Simulation summary

DFT (PBE) predicts that Sc4YAlN6 in C2 has an orientationally averaged effective hole mass (harmonic average) of 0.388 m_e, a polycrystalline shear modulus in the Voigt-Reuss-Hill approximation of 135.2 GPa and an E<sub>Hill</sub> of 328.3 GPa.
DFT (LDA) gives InScO3 in R3c a volume of 11.9 Å³ per atom.
optB88-vdW gives In<sub>3</sub>Cu in I4/mmm, #139 (remark: doubtful: it includes the strain energy of another functional's geometry) a formation energy from the elements of 0.21 eV/atom.
DFT (r2SCAN) gives Bi<sub>3</sub>AgNa<sub>2</sub>S<sub>6</sub> in C2/m, #12 ((001) plane strained biaxially by -0.5%) an orientationally averaged effective hole mass (harmonic average) of 0.514 m_e.
DFT (PBEsol) predicts that B1 hafnium carbide (remark: without LO-TO splitting) has a highest-frequency Γ mode without LO–TO splitting of 456 cm-1.
Measurements on GaTe (C2/m) find a formation enthalpy of -78 kJ/mol (298 K, calorimetry). DFT (PBE) predicts that epsilon-GaTe in P-6m2 (remark: doubtful: it includes the strain energy of another functional's geometry) has a formation energy from the elements of -0.35 eV/atom.
PBE0@PBE predicts that Al<sub>2</sub>Ga<sub>3</sub>InN<sub>6</sub> in P3m1, #156 ((0001) plane strained biaxially by +2.25%) has a calculated VBM–CBM gap of 2.86 eV.
DFT (PBEsol) predicts that SnGeAs2 in I-42d has a formation energy from the elements of 0.14 eV/atom.
WC predicts that NiCo<sub>7</sub> in Pmm2, #25 ((001) plane strained biaxially by -0.75%) has a net magnetization of 1.47 μB/atom.
DFT (PBE) predicts that AlZr<sub>2</sub>N<sub>3</sub> in I4/mmm, #139 has a formation energy from the elements of -1.61 eV/atom.
SevenNet-l3i5 (machine-learned potential) predicts that AlGaP2 in P-4m2 (P-4m2 order with 22% unlike pairs) has a volume of 20.8 Å³ per atom.
hybrid DFT (HSE06) gives Al<sub>2</sub>InScO<sub>6</sub> in R3, #146 (+2% biaxial strain in (11-20), no Poisson relaxation) (remark: doubtful: the step to a band edge, which was taken from another method's bands, may not hold here) a calculated VBM–CBM gap of 5.06 eV.